amorphous mixed oxide of indium, gallium and zinc in the atomic proportions 1:3:6, Ga atom (bonded to 4 O; 2.83 Å from the defect) at an O vacancy (charge 0; the missing O was bonded to 1 Ga and 2 Zn; nearest metals Zn at 1.3 Å, Ga at 1.6 Å, Ga at 2.8 Å, Zn at 2.9 Å and Zn at 3.4 Å)
functional: r²SCAN
remark: not checked against measurements; a learned potential made the glass; with the core hole its sign may differ
Ga 1s XPS binding energy shift (initial-state approximation) referenced to the mean of all Ga sites in the defect-free film: -0.20 eV
Ga 1s binding energy shift without final-state effects, relative to the same atom in the absence of the defect: 0.14 eV

a-InGaO (In:Ga = 1:1), Ga atom (with a share of the trapped electrons; neighbours O at 1.90, 1.90, 2.02 and 2.18 Å; nearest metal In at 2.65 Å; 1.71 Å from the defect) at an O vacancy with one H 3.3 Å away (charge -1; as H on metal; the missing O was bonded to 1 In and 2 Ga; the metals nearest to the vacant site are In at 1.5 Å, Ga at 1.7 Å, Ga at 2.7 Å, Ga at 3.5 Å and In at 3.7 Å)
functional: r²SCAN
remark: not checked against measurements; a learned potential made the glass; metals trap two of the electrons, and in HSE06 such forms are almost never as stable as charge +1; without the cell's charged background, about 0.2 eV higher per unit of positive charge; with the core hole its sign may differ
Ga 1s XPS binding energy shift (initial-state approximation) referenced to the mean of all Ga sites in the defect-free film: 0.14 eV
Ga 1s binding energy shift without final-state effects, relative to the same atom in the absence of the defect: 0.20 eV

a-GaZnO (Ga:Zn = 1:1), Ga atom (bonded to 4 O; 3.75 Å from the defect) at an O vacancy holding one H (charge -1; as H on metal; the missing O was bonded to 2 Ga and 2 Zn; nearest metals Ga at 1.1 Å, Ga at 1.7 Å, Zn at 2.3 Å, Zn at 2.4 Å and Zn at 3.5 Å)
functional: r²SCAN
remark: not checked against measurements; a learned potential made the glass; metals trap two of the electrons; without the cell's charged background, about 0.2 eV higher per unit of positive charge; with the core hole its sign may differ
Ga 1s XPS binding energy shift (initial-state approximation) referenced to the mean of all Ga sites in the defect-free film: 0.32 eV
Ga 1s binding energy shift without final-state effects, relative to the same atom in the absence of the defect: -0.08 eV

amorphous-phase Ga2O3, Ga atom (bonded to 5 O; 3.56 Å from the defect) at an O vacancy (charge +2; the missing O was bonded to 3 Ga; nearest metals Ga at 1.7 Å, Ga at 2.1 Å, Ga at 2.8 Å, Ga at 3.1 Å and Ga at 3.6 Å)
functional: r²SCAN
remark: not checked against measurements; a learned potential made the glass; includes a lasting rearrangement of the glass; without the cell's charged background, about 0.2 eV higher per unit of positive charge; with the core hole its sign may differ
Ga 1s XPS binding energy shift (initial-state approximation) referenced to the mean of all Ga sites in the defect-free film: -0.01 eV
Ga 1s binding energy shift without final-state effects, relative to the same atom in the absence of the defect: 0.39 eV

amorphous In-Ga-Zn oxide (In:Ga:Zn = 3:2:1), Ga atom (bonded to 4 O; to 5 O without the defect; 2.42 Å from the defect) at an O vacancy (charge +2; the missing O was bonded to 3 In and 1 Ga; nearest metals In at 2.3 Å, In at 2.4 Å, Ga at 2.4 Å, In at 2.5 Å and Ga at 3.7 Å)
functional: r²SCAN
remark: not checked against measurements; a learned potential made the glass; without the cell's charged background, about 0.2 eV higher per unit of positive charge; with the core hole its sign may differ
Ga 1s XPS binding energy shift (initial-state approximation) referenced to the mean of all Ga sites in the defect-free film: 0.02 eV
Ga 1s binding energy shift without final-state effects, relative to the same atom in the absence of the defect: 0.04 eV

amorphous In-Ga-Zn oxide (In:Ga:Zn = 3:1:2), Ga atom (bonded to 4 O; 2.62 Å from the defect) at an O vacancy with one H 2.1 Å away (charge -1; as H on metal; the missing O was bonded to 3 In; the metals nearest to the vacant site are In at 1.8 Å, In at 2.1 Å, In at 2.5 Å, In at 3.7 Å and In at 3.7 Å)
functional: r²SCAN
remark: not checked against measurements; a learned potential made the glass; the structure isn't a minimum in HSE06; it may ionize in a larger cell; metals trap two of the electrons, and in HSE06 such forms are almost never as stable as charge +1; without the cell's charged background, about 0.2 eV higher per unit of positive charge; with the core hole its sign may differ
Ga 1s XPS binding energy shift (initial-state approximation) referenced to the mean of all Ga sites in the defect-free film: -0.23 eV
Ga 1s binding energy shift without final-state effects, relative to the same atom in the absence of the defect: 0.01 eV

a-InGaO (In:Ga = 1:5), Ga atom (with a share of the trapped electrons; neighbours O at 1.91, 1.99 and 2.03 Å; H at 1.72 Å; nearest metal In at 2.75 Å; 1.72 Å from the defect) at an O vacancy holding one H (charge -1; as H on metal; the missing O was bonded to 1 In and 2 Ga; nearest metals In at 1.9 Å, Ga at 2.0 Å, Ga at 2.8 Å, Ga at 3.5 Å and Ga at 3.6 Å)
functional: r²SCAN
remark: not checked against measurements; a learned potential made the glass; it may ionize in a larger cell; metals trap two of the electrons, and in HSE06 such forms are almost never as stable as charge +1; without the cell's charged background, about 0.2 eV higher per unit of positive charge; with the core hole its sign may differ
Ga 1s XPS binding energy shift (initial-state approximation) referenced to the mean of all Ga sites in the defect-free film: 0.08 eV
Ga 1s binding energy shift without final-state effects, relative to the same atom in the absence of the defect: -0.12 eV

amorphous In-Ga-Zn oxide (In:Ga:Zn = 3:1:1), Ga atom (neighbours O at 1.86, 1.96, 1.97 and 2.31 Å; H at 1.55 Å; nearest metal Zn at 2.84 Å; 1.55 Å from the defect) at an O vacancy holding two H (charge 0; as two H on metals; the missing O was bonded to 1 In and 2 Ga; nearest metals Ga at 2.0 Å, Ga at 2.2 Å, In at 2.7 Å, In at 3.4 Å and In at 3.6 Å)
functional: r²SCAN
remark: not checked against measurements; a learned potential made the glass; with the core hole its sign may differ
Ga 1s XPS binding energy shift (initial-state approximation) referenced to the mean of all Ga sites in the defect-free film: 0.05 eV
Ga 1s binding energy shift without final-state effects, relative to the same atom in the absence of the defect: 0.32 eV

amorphous In-Ga-Zn oxide (In:Ga:Zn = 1:3:2), Ga atom (neighbours O at 1.85, 1.87, 1.92 and 1.97 Å; H at 1.75 Å; nearest metal Zn at 2.86 Å; 1.75 Å from the defect) at interstitial H (charge -1; as H on metal; nearest metals Ga at 1.8 Å, Zn at 1.8 Å, Zn at 2.8 Å, In at 2.9 Å and Ga at 3.1 Å)
functional: r²SCAN
remark: not checked against measurements; a learned potential made the glass; usually not the lowest form at this charge; without the cell's charged background, about 0.2 eV higher per unit of positive charge; with the core hole its sign may differ
Ga 1s XPS binding energy shift (initial-state approximation) referenced to the mean of all Ga sites in the defect-free film: -0.28 eV
Ga 1s binding energy shift without final-state effects, relative to the same atom in the absence of the defect: -0.09 eV

a-GaZnO (Ga:Zn = 5:1), Ga atom (bonded to 4 O; to 5 O without the defect; 3.91 Å from the defect) at an O vacancy holding one H (charge -1; as H on metal; the missing O was bonded to 3 Ga; nearest metals Ga at 1.8 Å, Ga at 1.8 Å, Ga at 1.9 Å, Zn at 3.6 Å and Ga at 3.6 Å)
functional: r²SCAN
remark: not checked against measurements; a learned potential made the glass; metals trap two of the electrons; without the cell's charged background, about 0.2 eV higher per unit of positive charge; with the core hole its sign may differ
Ga 1s XPS binding energy shift (initial-state approximation) referenced to the mean of all Ga sites in the defect-free film: -0.02 eV
Ga 1s binding energy shift without final-state effects, relative to the same atom in the absence of the defect: -0.04 eV

a-GaZnO (Ga:Zn = 1:2), Ga atom (bonded to 4 O; 3.14 Å from the defect) at an O vacancy holding one H (charge -1; as H on metal; the missing O was bonded to 1 Ga and 2 Zn; nearest metals Zn at 1.4 Å, Ga at 1.6 Å, Zn at 2.3 Å, Zn at 3.2 Å and Zn at 3.3 Å)
functional: r²SCAN
remark: not checked against measurements; a learned potential made the glass; metals trap two of the electrons, and in HSE06 such forms are almost never as stable as charge +1; without the cell's charged background, about 0.2 eV higher per unit of positive charge; with the core hole its sign may differ
Ga 1s XPS binding energy shift (initial-state approximation) referenced to the mean of all Ga sites in the defect-free film: 0.10 eV
Ga 1s binding energy shift without final-state effects, relative to the same atom in the absence of the defect: 0.40 eV

a-GaZnO (Ga:Zn = 2:1), Ga atom (bonded to 4 O; 3.06 Å from the defect) at interstitial H (charge -1; as H on metal; nearest metals Ga at 1.7 Å, Ga at 1.8 Å, Zn at 2.7 Å, Zn at 3.0 Å and Ga at 3.1 Å)
functional: r²SCAN
remark: not checked against measurements; a learned potential made the glass; usually not the lowest form at this charge; without the cell's charged background, about 0.2 eV higher per unit of positive charge; with the core hole its sign may differ
Ga 1s XPS binding energy shift (initial-state approximation) referenced to the mean of all Ga sites in the defect-free film: -0.34 eV
Ga 1s binding energy shift without final-state effects, relative to the same atom in the absence of the defect: -0.03 eV

amorphous In-Ga-Zn oxide (In:Ga:Zn = 1:2:1), Ga atom (bonded to 4 O; to 5 O without the defect; 2.49 Å from the defect) at an O vacancy (charge 0; the missing O was bonded to 2 In, 1 Ga and 1 Zn; nearest metals Zn at 1.7 Å, In at 2.1 Å, In at 2.1 Å, Ga at 2.5 Å and In at 3.3 Å)
functional: r²SCAN
remark: not checked against measurements; a learned potential made the glass; with the core hole its sign may differ
Ga 1s XPS binding energy shift (initial-state approximation) referenced to the mean of all Ga sites in the defect-free film: -0.12 eV
Ga 1s binding energy shift without final-state effects, relative to the same atom in the absence of the defect: 0.06 eV

amorphous mixed oxide of indium, gallium and zinc in the atomic proportions 4:1:1, Ga atom (bonded to 4 O; to 5 O without the defect; 2.31 Å from the defect) at an O vacancy (charge +2; the missing O was bonded to 3 In and 1 Ga; nearest metals Ga at 2.3 Å, In at 2.6 Å, In at 2.6 Å, In at 2.6 Å and Zn at 2.7 Å)
functional: r²SCAN
remark: not checked against measurements; a learned potential made the glass; without the cell's charged background, about 0.2 eV higher per unit of positive charge; with the core hole its sign may differ
Ga 1s XPS binding energy shift (initial-state approximation) referenced to the mean of all Ga sites in the defect-free film: 0.30 eV
Ga 1s binding energy shift without final-state effects, relative to the same atom in the absence of the defect: 0.33 eV

amorphous mixed oxide of indium, gallium and zinc in the atomic proportions 1:4:1, Ga atom (bonded to 4 O; 2.67 Å from the defect) at interstitial H (charge -1; as a hydroxyl; nearest metals Ga at 2.5 Å, Zn at 2.5 Å, Ga at 2.5 Å, Ga at 2.5 Å and Ga at 2.7 Å)
functional: r²SCAN
remark: not checked against measurements; a learned potential made the glass; metals trap two of the electrons, and in HSE06 such forms are almost never as stable as charge +1; includes a lasting rearrangement of the glass; without the cell's charged background, about 0.2 eV higher per unit of positive charge; with the core hole its sign may differ
Ga 1s XPS binding energy shift (initial-state approximation) referenced to the mean of all Ga sites in the defect-free film: -0.35 eV
Ga 1s binding energy shift without final-state effects, relative to the same atom in the absence of the defect: 0.23 eV

amorphous mixed oxide of indium, gallium and zinc in the atomic proportions 2:3:1, Ga atom (bonded to 4 O and 1 H; to 5 O without the defect; 1.92 Å from the defect) at an O vacancy holding one H (charge -1; as H on metal; the missing O was bonded to 1 In, 2 Ga and 1 Zn; nearest metals Zn at 1.6 Å, Ga at 2.0 Å, Ga at 2.1 Å, In at 2.5 Å and Ga at 2.9 Å)
functional: r²SCAN
remark: not checked against measurements; a learned potential made the glass; it may ionize in a larger cell; metals trap two of the electrons, and in HSE06 such forms are almost never as stable as charge +1; without the cell's charged background, about 0.2 eV higher per unit of positive charge; with the core hole its sign may differ
Ga 1s XPS binding energy shift (initial-state approximation) referenced to the mean of all Ga sites in the defect-free film: 0.10 eV
Ga 1s binding energy shift without final-state effects, relative to the same atom in the absence of the defect: 0.28 eV

amorphous mixed oxide of indium, gallium and zinc in the atomic proportions 2:1:2, Ga atom (bonded to 4 O and 1 H; to 5 O without the defect; 1.56 Å from the defect) at an O vacancy holding one H (charge -1; as H on metal; the missing O was bonded to 2 In and 1 Ga; nearest metals Ga at 1.6 Å, In at 1.6 Å, In at 2.8 Å, Ga at 3.2 Å and Zn at 3.5 Å)
functional: r²SCAN
remark: not checked against measurements; a learned potential made the glass; it may ionize in a larger cell; metals trap two of the electrons, and in HSE06 such forms are almost never as stable as charge +1; without the cell's charged background, about 0.2 eV higher per unit of positive charge; with the core hole its sign may differ
Ga 1s XPS binding energy shift (initial-state approximation) referenced to the mean of all Ga sites in the defect-free film: 0.15 eV
Ga 1s binding energy shift without final-state effects, relative to the same atom in the absence of the defect: 0.50 eV

a-InGaO (In:Ga = 1:2), Ga atom (bonded to 5 O; 3.84 Å from the defect) at an O vacancy (charge 0; the missing O was bonded to 3 Ga; nearest metals Ga at 1.6 Å, Ga at 2.0 Å, Ga at 2.1 Å, In at 3.3 Å and Ga at 3.4 Å)
functional: r²SCAN
remark: not checked against measurements; a learned potential made the glass; includes a lasting rearrangement of the glass; with the core hole its sign may differ
Ga 1s XPS binding energy shift (initial-state approximation) referenced to the mean of all Ga sites in the defect-free film: -0.15 eV
Ga 1s binding energy shift without final-state effects, relative to the same atom in the absence of the defect: 0.07 eV

amorphous mixed oxide of indium, gallium and zinc in the atomic proportions 4:2:3, Ga atom (bonded to 4 O; 3.69 Å from the defect) at an O vacancy (charge 0; the missing O was bonded to 2 In and 2 Zn; nearest metals Zn at 1.8 Å, In at 1.9 Å, Zn at 2.1 Å, In at 2.4 Å and Ga at 3.4 Å)
functional: r²SCAN
remark: not checked against measurements; a learned potential made the glass; with the core hole its sign may differ
Ga 1s XPS binding energy shift (initial-state approximation) referenced to the mean of all Ga sites in the defect-free film: -0.47 eV
Ga 1s binding energy shift without final-state effects, relative to the same atom in the absence of the defect: 0.15 eV

a-GaZnO (Ga:Zn = 1:5), Ga atom (neighbours O at 1.84, 1.86 and 1.87 Å; H at 1.62 Å; nearest metal Zn at 3.04 Å; 1.62 Å from the defect) at an O vacancy holding one H (charge -1; as H on metal; the missing O was bonded to 2 Ga and 1 Zn; nearest metals Ga at 1.6 Å, Zn at 2.0 Å, Ga at 2.9 Å, Zn at 3.0 Å and Zn at 3.3 Å)
functional: r²SCAN
remark: not checked against measurements; a learned potential made the glass; metals trap two of the electrons, and in HSE06 such forms are almost never as stable as charge +1; without the cell's charged background, about 0.2 eV higher per unit of positive charge; with the core hole its sign may differ
Ga 1s XPS binding energy shift (initial-state approximation) referenced to the mean of all Ga sites in the defect-free film: 0.66 eV
Ga 1s binding energy shift without final-state effects, relative to the same atom in the absence of the defect: 0.49 eV

amorphous mixed oxide of indium, gallium and zinc in the atomic proportions 5:1:6, Ga atom (bonded to 4 O; 3.29 Å from the defect) at an O vacancy holding one H (charge +1; as H on metal; the missing O was bonded to 2 In and 2 Zn; nearest metals Zn at 2.0 Å, In at 2.1 Å, In at 2.1 Å, Ga at 3.7 Å and Ga at 3.7 Å)
functional: r²SCAN
remark: not checked against measurements; a learned potential made the glass; includes a lasting rearrangement of the glass; without the cell's charged background, about 0.2 eV higher per unit of positive charge; with the core hole its sign may differ
Ga 1s XPS binding energy shift (initial-state approximation) referenced to the mean of all Ga sites in the defect-free film: 0.21 eV
Ga 1s binding energy shift without final-state effects, relative to the same atom in the absence of the defect: -0.18 eV

amorphous mixed oxide of indium, gallium and zinc in the atomic proportions 2:1:3, Ga atom (bonded to 4 O; 3.24 Å from the defect) at interstitial H (charge +1; as a hydroxyl; nearest metals In at 2.7 Å, In at 2.8 Å, Zn at 2.8 Å, Zn at 2.8 Å and Ga at 3.1 Å)
functional: r²SCAN
remark: not checked against measurements; a learned potential made the glass; includes a lasting rearrangement of the glass; without the cell's charged background, about 0.2 eV higher per unit of positive charge; with the core hole its sign may differ
Ga 1s XPS binding energy shift (initial-state approximation) referenced to the mean of all Ga sites in the defect-free film: 0.26 eV
Ga 1s binding energy shift without final-state effects, relative to the same atom in the absence of the defect: 0.08 eV

a-InGaO (In:Ga = 3:1), Ga atom (bonded to 4 O; 3.98 Å from the defect) at an O vacancy holding one H (charge +1; as H on metal; the missing O was bonded to 4 In; nearest metals In at 2.0 Å, In at 2.2 Å, In at 2.4 Å, In at 2.6 Å and In at 3.3 Å)
functional: r²SCAN
remark: not checked against measurements; a learned potential made the glass; without the cell's charged background, about 0.2 eV higher per unit of positive charge; with the core hole its sign may differ
Ga 1s XPS binding energy shift (initial-state approximation) referenced to the mean of all Ga sites in the defect-free film: 0.10 eV
Ga 1s binding energy shift without final-state effects, relative to the same atom in the absence of the defect: 0.14 eV

a-InGaO (In:Ga = 2:1), Ga atom (bonded to 5 O; 3.79 Å from the defect) at an O vacancy (charge 0; the missing O was bonded to 1 In and 2 Ga; nearest metals In at 1.5 Å, Ga at 1.9 Å, In at 3.2 Å, Ga at 3.2 Å and Ga at 3.4 Å)
functional: r²SCAN
remark: not checked against measurements; a learned potential made the glass; includes a lasting rearrangement of the glass; with the core hole its sign may differ
Ga 1s XPS binding energy shift (initial-state approximation) referenced to the mean of all Ga sites in the defect-free film: -0.08 eV
Ga 1s binding energy shift without final-state effects, relative to the same atom in the absence of the defect: -0.24 eV

amorphous mixed oxide of indium, gallium and zinc in the atomic proportions 1:1:2, Ga atom (bonded to 4 O; to 5 O without the defect; 2.43 Å from the defect) at an O vacancy holding two H (charge +2; as one H on metal and a hydroxyl; the missing O was bonded to 1 In, 1 Ga and 2 Zn; nearest metals Zn at 2.0 Å, Zn at 2.0 Å, In at 2.2 Å, Ga at 2.4 Å and Zn at 3.4 Å)
functional: r²SCAN
remark: not checked against measurements; a learned potential made the glass; without the cell's charged background, about 0.2 eV higher per unit of positive charge; with the core hole its sign may differ
Ga 1s XPS binding energy shift (initial-state approximation) referenced to the mean of all Ga sites in the defect-free film: 0.71 eV
Ga 1s binding energy shift without final-state effects, relative to the same atom in the absence of the defect: 0.29 eV

amorphous mixed oxide of indium, gallium and zinc in the atomic proportions 1:1:4, Ga atom (bonded to 4 O; 3.27 Å from the defect) at interstitial H (charge +1; as a hydroxyl; nearest metals Zn at 2.3 Å, Ga at 2.4 Å, Zn at 2.5 Å, Ga at 2.6 Å and Zn at 3.1 Å)
functional: r²SCAN
remark: not checked against measurements; a learned potential made the glass; includes a lasting rearrangement of the glass; without the cell's charged background, about 0.2 eV higher per unit of positive charge; with the core hole its sign may differ
Ga 1s XPS binding energy shift (initial-state approximation) referenced to the mean of all Ga sites in the defect-free film: 0.16 eV
Ga 1s binding energy shift without final-state effects, relative to the same atom in the absence of the defect: -0.02 eV